When the N_O–Ti_Hf complex in monoclinic hafnia (charge +2, spin 1/2, on the O site with 3 Hf at a mean 2.08 Å, about C1 symmetry) is calculated with r2SCAN on HSE06 geometries, the integrated spin density summed over all Hf sites is 0.02 electrons, the integrated spin density summed over all N sites is 0.77 electrons, the integrated spin density summed over all O sites is 0.25 electrons and the integrated spin density summed over all Ti sites is -0.04 electrons.
We ran RPBE at r2SCAN's lattice on the C_B–H_i complex in BN (boron nitride) (space group F-43m, cubic) (charge -2, C1 but nearly Cs symmetry) and found that its H–C bond length at the defect is 1.039 angstrom.
When Ir migration by the interstitial mechanism in ZrC (space group Fm-3m) is calculated with r2SCAN (remark: not checked against measurements), the activation energy for migration in three dimensions is 1.63 eV, the transition-state solution energy of Ir, highest saddle, vs. elemental bulk Ir is 8.60 eV, the energy of the true interstitial relative to the lowest-energy configuration, in which it occupies a host site is 0.73 eV and the direct interstitial hopping barrier (no intermediate substitutional configuration) is 0.90 eV.
We ran HSE06 on the Vac_Y–H_i complex in cubic yttria (charge -1, spin 1/2, on the Y site with 6 O at a mean 2.28 Å, about C1 symmetry, nucleus: O with 3 Y at 2.19 to 2.21 Å and 1 H at 2.34 Å, 3.16 Å from the atom with the most spin) (remark: this charge is never the stable one) and found that its local p-channel spin population (PAW-sphere projection) is 0.023 electrons.
When the Ti_Al–H_i complex in w-aluminum nitride (charge -2, spin 1, about Cs symmetry, nucleus: Al with 4 N at 1.83 to 1.91 Å, 3.23 Å from the atom with the most spin, mean of 2 alike) is calculated with r2SCAN on HSE06 geometries (remark: the isotropic part lacks core polarization), the isotropic component of the aluminum-27 hyperfine interaction is 5.60 MHz and the ²⁷Al anisotropic hyperfine constant b (A∥ = a + 2b) is 0.50 MHz.
We ran r2SCAN on a Zn atom (bonded to 3 O; to 4 O without the defect; 3.37 Å from the defect) at an O vacancy holding one H (charge -1; as H on metal; the missing O was bonded to 1 In, 1 Ga and 1 Zn; nearest metals Ga at 1.7 Å, In at 2.2 Å, Zn at 2.4 Å, Zn at 3.1 Å and Zn at 3.2 Å) in amorphous In-Ga-Zn oxide (In:Ga:Zn = 1:1:2) (remark: such values missed their lab check; a learned potential made the glass; it may ionize in a larger cell; metals trap two of the electrons, and in HSE06 such forms are almost never as stable as charge +1) and found that its ⁶⁷Zn quadrupole coupling C_Q (eQV_zz/h) is -11.4 MHz and its asymmetry ηQ of the quadrupole coupling tensor is 0.88.
When a hydroxyl's O at interstitial H (charge +1) in amorphous mixed oxide of indium, gallium and zinc in the atomic proportions 1:2:1 is calculated with LAK with a full core hole on r2SCAN geometries (remark: such values missed their lab check; a learned potential made the glass; some sites include a lasting rearrangement of the glass), the ⟨E_onset⟩ of the O K edge (mean of 32 sites, σ_abs = 0.25 Mb, broadening 1 eV, aligned to exp. ZnO peak) is 533.77 eV, the min E_onset of the O K edge (32 sites, σ_abs = 0.25 Mb, broadening 1 eV, aligned to exp. ZnO peak) is 532.90 eV, the O K-edge onset (σ = 0.25 Mb, 1 eV broadening, calibrated to expt. ZnO peak, max. of 32 sites) is 534.45 eV, the spread (1 s.d.) of the X-ray absorption onset at the oxygen K edge among 32 sites is 0.39 eV, the mean O K-edge absorption onset over the 8 sites bonded to 2 Ga (cross-section threshold 0.25 Mb, 1 eV broadening, calibrated to the measured ZnO peak) is 534.05 eV and the site-averaged oxygen K-edge X-ray absorption onset for the 5 atoms bound to 1 gallium and 1 zinc (taken at 0.25 Mb after 1 eV broadening and calibration to the experimental peak of ZnO) is 533.80 eV.
We ran r2SCAN on a Ga atom (bonded to 4 O; 3.60 Å from the defect) at an O vacancy holding two H (charge 0; as two H on metals; the missing O was bonded to 2 In, 1 Ga and 1 Zn; nearest metals In at 2.0 Å, Ga at 2.3 Å, Zn at 2.6 Å, In at 2.6 Å and Zn at 3.5 Å) in low-density a-InGaZnO4 (ρ = 4.75 g/cm³) (remark: not checked against measurements; a learned potential made the glass; includes a lasting rearrangement of the glass; with the core hole its sign may differ) and found that its initial-state Ga 1s core-level shift (CLS) from the mean Ga binding energy in the defect-free film is -0.03 eV and its initial-state Ga 1s core-level shift (CLS) from the same atom's binding energy in the pristine structure is -0.22 eV.
When the etch step (*Ge)SiCl3 + Cl(g) → *Ge• + SiCl4(g) (Cl• breaking the last Si-Ge back bond, from the Si side) on Ge(111) with one H bonded to every outermost Ge atom (1.25 nm² cell) is calculated with r2SCAN+rVV10 (remark: not checked against measurements; its electronic state is in doubt; without the halogen atom's spin-orbit coupling), the energy of reaction between the separated reactants and the separated products is -1.71 eV and the energy of reaction from the isolated reactants to the adsorbed products, without desorption is -1.97 eV.
When the gas-phase insertion TaH3Cp2 + SiHCl → TaH2(SiH2Cl)Cp2 is calculated with PBE0-D3(BJ)//ωB97X-D3(BJ) (remark: the same calculation in ωB97M-V missed its lab check on transition metals' reaction enthalpies), the H(products) − H(reactants) at 298 K is -277.7 kJ mol⁻¹.
When the Ir_Al defect in Al8SbAs7 (space group F-43m, cubic) (an ordered alloy, on the 16e site with 3 As + 1 Sb neighbours at a mean 2.49 Å) is calculated with G₀W₀@r2SCAN + r2SCAN relaxation energies (remark: spin-orbit coupling matters here, and is left out; less sure for a partly filled d or f shell; a charge may not be stable; not converged with the cell's size; not checked against measurements), the transition level ε(2+/1+) measured from the VBM is 0.31 eV.
When the S_Zn defect in cubic zinc sulphide (charge 0, atom: Zn with 4 S at 2.25 to 2.37 Å, 4.5 Å from the defect) is calculated with r2SCAN ΔSCF (remark: such values missed their lab check, which had only other elements), the Zn 2p binding energy shift with respect to the pristine bulk is -0.31 eV, the initial-state term of ΔEB(Zn 2p) (defective minus perfect crystal) is -0.30 eV and the final-state term of the Zn 2p CLS (referenced to the defect-free bulk) is -0.01 eV.